DFT results

When Pd on Ag's site in RbAgMgSnO4 (P21/c) is calculated with the study of a defect (r2SCAN, against HSE06's band edges), the defect formation energy at mid-gap under the most favorable growth conditions is 1.82 eV.
When TaPt2 (P-3m1, #164) is calculated with r²SCAN, the formation enthalpy is -0.41 eV/atom.
When C (Fd-3m) is calculated with r²SCAN, the elongation of the equilibrium crystal habit is 1, the particle flatness (Wulff model) is 1, the area-weighted mean surface energy from the Wulff construction is 4.77 J/m2, the formation energy of a 5-nanometer particle is 0.320 eV/atom and the sphericity of the equilibrium crystal shape is 0.97. As measured, it has a surface energy of 5 J/m² (diamond, freshly cleaved, rounded value).
When NaBiSe2 (R-3m, #166) is calculated with r2SCAN+rVV10, the ρ_calc is 6.16 g/cm^3, the formation energy with respect to competing phases is -77 meV/atom and the cohesive energy (E_coh) is 3.12 eV/atom. Experiment gives NaBiSe2 (NaCl type, disordered cations, Fm-3m) a density of 6.4 g/cm³ (powder, pycnometer).
We ran r²SCAN on MnScTi2O6 (R3, #146) (remark: the magnetic order is undecided) and found that its largest site-resolved magnetic moment is 4.07 Bohr magnetons, its net magnetization is 0.00 T and its E(lowest non-FM order) − E(FM) is -1 meV per magnetic atom.
We ran band alignment (HSE06, as a correction to r2SCAN+rVV10) on the (100) face of CsLiWS4 (I-4, #82) (against: water) and found that its HER driving force of conduction-band electrons at pH 7 from HSE06 is 0.09 eV, its HSE06 driving force for water oxidation at pH 7 is 1.48 eV and its lower of the HER and OER driving forces at pH 7 for the most stable facet (HSE06) is 0.09 eV.
We ran r2SCAN+rVV10 on Ra(NO3)2 (P21/m, #11) and found that its magnetic moment is 0.00 μB per atom.
When CsSc5Hf2Te12 (C2/m, #12) is calculated with r2SCAN+rVV10, the area-weighted mean surface energy from the Wulff construction is 0.33 J/m2, the Wulff area ratio A_{hkl}/A_total for the dominant form is 51 %, the particle flatness (Wulff model) is 2.25, the elongation of the equilibrium crystal habit is 1.06, the sphericity of the equilibrium crystal shape is 0.80 and the formation energy of a 5-nanometer particle is -1.198 eV/atom.
When HfPt5Sb2 (I4/mmm, #139) is calculated with r²SCAN, the ρ_calc is 14.02 g/cm^3, the formation energy with respect to competing phases is -6 meV/atom, the cohesive energy (E_coh) is 5.78 eV/atom and the DOS at the Fermi level is 0.20 per eV per atom.
When Y2MgNiO6 (P21/m) is calculated with r2SCAN+U, the ρ_calc is 5.52 g/cm^3 and the formation energy with respect to competing phases is 47 meV/atom.
When the (210) surface of PbLa3Sb4S12 (P1) is calculated with r2SCAN+rVV10, the E_surf is 0.51 J/m2.
When Zr4Mn3Fe2Ni2Ru (Amm2, #38) is calculated with r²SCAN, the largest site-resolved magnetic moment is 3.21 Bohr magnetons, the net magnetization is 0.79 T, the magnitude of the spin polarization at the Fermi level is 29 % and the E(lowest non-FM order) − E(FM) is 12 meV per magnetic atom.
When the (110) face of NiRh2 (Immm, #71) is calculated with RPBE, the DFT-RPBE adsorption energy E_ads of O is 0.51 eV, the CO adsorption energy using the revised PBE functional of Hammer, Hansen and Nørskov is -1.66 eV and the RPBE adsorption energy difference ΔE_O − ΔE_CO is 2.17 eV.
We ran r²SCAN on Mo3Sb (P4/nmm, #129) and found that its magnetic moment is 0.00 μB per atom.
We ran r²SCAN on BiNbO5 (Cc, #9) and found that its magnetic moment is 0.00 μB per atom.
We ran r2SCAN+rVV10 on Hf6Ge7Se7 (P2/c, #13) and found that its theoretical energy gap is 0.00 eV.
When KAgSe (P4/nmm) is calculated with r2SCAN+rVV10, the ρ_calc is 4.93 g/cm^3, the formation energy with respect to competing phases is 8 meV/atom and the cohesive energy (E_coh) is 3.06 eV/atom. Experimentally, it has a density of 4.84 g/cm³ (PbFCl type, X-ray density, X-ray diffraction).
When LiIrGa2 (Fm-3m) is calculated with LDA, the magnetic moment is 0.00 μB per atom.
We ran r²SCAN on TaRh2 (Pnma, #62) and found that its ρ_calc is 14.16 g/cm^3, its formation energy with respect to competing phases is 12 meV/atom, its cohesive energy (E_coh) is 6.90 eV/atom and its DOS at the Fermi level is 0.43 per eV per atom.
We ran r2SCAN+rVV10 on the (001) face of Ce2MnN3 (Immm, #71) and found that its E_vac − E_F is 2.15 eV.
When CuBe2AlO4 (R-3m, #166) is calculated with r2SCAN+U, the average volume per atom is 8.3 A^3/atom.
We ran r²SCAN on the (110) surface of Nb (Im-3m) and found that its E_surf is 2.21 J/m2. As measured, Nb (Im-3m) has a mean surface energy of 2.1 J/m² (high temperature, printed temperature unit doubtful).
We ran HSE on LuY3O6 (R-3, #148) and found that its magnetic moment is 0.00 μB per atom.
When K3VSe4 (P212121) is calculated with r2SCAN+rVV10, the magnetic moment is 0.00 μB per atom.
We ran r²SCAN on the (10-14) face of NASICON-type MgTi4(PO4)6 and found that its E_surf is 0.89 J/m2.
When zinc blende BeTe is calculated with r²SCAN, the ρ_calc is 5.01 g/cm^3 and the cohesive energy (E_coh) is 3.50 eV/atom. In the lab, it shows a density of 5.1 g/cm³ (zincblende) and a cohesive energy of 661 kJ/mol (heats of formation).
We ran r²SCAN on In15IrV15AsO64 (P1) and found that its magnetic moment is 0.00 μB per atom.
When RhPtAs (P-62m, #189) is calculated with r²SCAN, the modulus of rigidity is 37 GPa and the Young's modulus of elasticity is 103 GPa.
We ran r²SCAN on ZnBeS2 (Pmn21, #31) and found that its formation enthalpy is -1.08 eV/atom.
We ran r2SCAN+rVV10 on the (010) face of HgZn3Te4 (Pmn21, #31) and found that its semilocal EA is 4.07 eV and its VBM depth below vacuum (semi-local functional) is 5.25 eV.
We ran r²SCAN on a neutral missing S atom in NaSr4SiS4 (I-4, #82) and found that its M_tot(with vacancy) − M_tot(pristine) is 0.00 Bohr magnetons.
When KBa8Cu3(AsO4)7(SO4) (P1) is calculated with r2SCAN+U, the average volume per atom is 17.4 A^3/atom.